With DFT-PBEsol, we obtain for the (110) surface plane of β-cobalt pyroarsenate (space group #12) (9.9 Å film) (remark: doubtful: the cells may differ in a second way, such as a distortion that only some of them made, so their differences needn't come from the stated change) an electron affinity (EA) of 5.60 eV.
With mBEEF, we obtain for the (010) surface of AuCu5 (space group Cmmm) (11.0 Å film) a work function Φ of 4.52 eV.
Calculations on a Rh atom occupying a Si lattice site in chalcopyrite magnesium silicon phosphide (1 in 10) with GAM yield a substitution energy of 1.83 eV.
Calculations on a Te atom occupying an As lattice site (site 3 of 4) in orthorhombic Ga6PAs4Sb (space group #25) (1 in 8) with DFT-HSE06 yield a calculated widest DOS gap near the Fermi level E_F of 0.710 eV and a calculated gap between the highest occupied and lowest unoccupied levels of 0.000 eV.
With optPBE-vdW, we obtain for orthorhombic MnHf3N (space group #63) a near-Fermi-level density of states (DOS, window half-width ≈ 0.4 eV) of 0.859 states/eV per atom.
Calculations on a freestanding sheet of triclinic VHgO3 (space group #2) (2 layers) with r2SCAN+D3(BJ) yield an energy of cleavage of 0.80 J/m2.
With DFT (LDA), we obtain for a Se atom occupying a Cl lattice site (site 2 of 2) in triclinic InClBr2 (space group #1) (1 in 8) (remark: doubtful: it includes the strain energy of another functional's geometry) a substitution energy of 2.55 eV.
Calculations on a neutral vacant Rh site in hexagonal Rh6In3B2Sn2 (space group #189) (26-atom cell, from the pure elements) with PET-OMAD-S (machine-learned potential) yield an E_f of 1.85 eV.